[DFT-r2SCAN] PtGeIr2S4 (space group Cc): net magnetization = 0.00 μ_B/atom
[DFT-r2SCAN] CsAlTiO4 (space group F-43m): net magnetization = 0.00 μ_B/atom
[DFT-r2SCAN] Li2CrO3 (space group C2/m): net magnetization = 0.00 μ_B/atom
[HSE06+D3] TeOBr2 (space group Imm2): net magnetization = 0.00 μ_B/atom
[DFT-r2SCAN] Mg2Al3CrS8 (space group R-3m) (remark: the magnetic order is undecided): net magnetization = 0.21 μ_B/atom
[HSE06+D3] Te4O9 (space group R-3): net magnetization = 0.00 μ_B/atom
[r2SCAN+rVV10] ordered MgTe0.75S0.25 (space group Pmm2): net magnetization = 0.00 μ_B/atom
[DFT-HSE06] Na16PtSn4Te12 (space group I23): net magnetization = 0.00 μ_B/atom
[DFT-r2SCAN] Fe2Ir3Sn (space group P-3m1): net magnetization = 0.00 μ_B/atom
[r2SCAN+rVV10] PdPt2P6 (space group Pbca): net magnetization = 0.00 μ_B/atom
[r2SCAN+U] NiPdO2 (space group Pmmm): net magnetization = 0.00 μ_B/atom
[r2SCAN+rVV10] CuAsTe2 (space group C2/m): net magnetization = 0.00 μ_B/atom